HfZrO4 (space group P-4m2) by PBE0@PBE => computed energy band gap 6.98 eV